First-principles data

| Compound | Space group | System | Method | Remark | Substitution energy E_sub [eV] |
|---|---|---|---|---|---|
| trigonal AsCuLi2 | P-3m1 | Zn_Li, 1 of 36 replaced | PET-OMAD-S (machine-learned potential) | - | 1.18 |
| monoclinic Ge4STe3 | Cm | I_Te (site 1 of 4), 1 of 12 replaced | HSE | doubtful: it includes the strain energy of another functional's geometry | 1.05 |
| rhombohedral Al3CuNiPt3 | R3 | Li_Ni, 1 of 4 replaced | GGA-PBEsol | - | 0.09 |
| chalcopyrite ZnSnP2 | I-42d | Rh substituting for Zn, 1 in 10 | r²SCAN | - | 1.25 |
| monoclinic B4Mo3V3 | C2 | Nb_V (6-fold site), 1 of 9 replaced | GGA-PBEsol | - | 0.18 |
| trigonal MgSe2Te2Zn3 | P3m1 | Sb_Zn (next to 1 Se and 3 Te), 1 of 12 replaced | MACE-MPA-0 (machine-learned potential) | - | 2.32 |
| epsilon-InSe | P-6m2 | Au substituting for In (site 2 of 2), 1 in 16 | r2SCAN+rVV10 | doubtful | 2.14 |
| Sc5As4S | I4/m | P substituting for As, 1 in 16 | PET-OMat-S (machine-learned potential) | - | -0.31 |
| trigonal SeSn3Te2 | P-3m1 | Cl_Se, 1 of 4 replaced | r2SCAN+rVV10 | doubtful: it includes the strain energy of another functional's geometry | 0.10 |
| MgTiZn | P4/nmm | Cu substituting for Mg, 1 in 8 | HSE | - | -0.07 |
| monoclinic CdCu2SSnTe3 | Cm | Se_Te (site 2 of 2), 1 of 12 replaced | LDA | doubtful: it includes the strain energy of another functional's geometry | -0.32 |
| orthorhombic Cu2Pd5Sb | Fmmm | Ni_Cu, 1 of 8 replaced | r²SCAN | - | 0.58 |
| trigonal Al3Ge2Sc3Zn | P31m | Sn_Ge, 1 of 6 replaced | SCAN+rVV10 | doubtful: it includes the strain energy of another functional's geometry | 0.66 |
| monoclinic Ga5InS4Se2 | Cm | Br_Se (site 2 of 2), 1 of 6 replaced | r2SCAN+D4 | doubtful: it includes the strain energy of another functional's geometry | 1.53 |
| rhombohedral Ag3SSe3V | R3m | P_S, 1 of 4 replaced | LDA | doubtful: it includes the strain energy of another functional's geometry | 1.39 |
| tetragonal AgAlLaY | P4mm | Pb_Al, 1 of 8 replaced | r2SCAN+SOC | - | -0.47 |
| Cd4Al6O12Te | I-43m | Pb substituting for Al, 1 in 12 | LDA | doubtful: it includes the strain energy of another functional's geometry | 7.17 |
| tetragonal B2Rh5Sc2Si | P4/mbm | Bi_Si, 1 of 4 replaced | GGA-PBEsol | - | 2.44 |
| triclinic Al2As2Cs2O9 | P-1 | Sn_As, 1 of 8 replaced | r2SCAN+D3(BJ)-ATM | - | 2.52 |
| rhombohedral Cl6In2NaSc | R3 | Te_Cl (next to 1 Na and 1 Sc), 1 of 18 replaced | r²SCAN | - | 2.69 |
| VIr3 | Pm-3m | Cd substituting for V, 1 in 8 | PET-OMAD-S (machine-learned potential) | - | 2.42 |
| orthorhombic CuScSe2SnTe | Cmcm | Ga_Sn, 1 of 6 replaced | GGA-PBEsol | - | 0.17 |
| orthorhombic CuO3Y | Pnma | Ca_Y, 1 of 8 replaced | HSE | doubtful: it includes the strain energy of another functional's geometry | 7.69 |
| trigonal Ca6GePd2 | P31m | Pt_Pd, 1 of 6 replaced | HSE | - | -0.53 |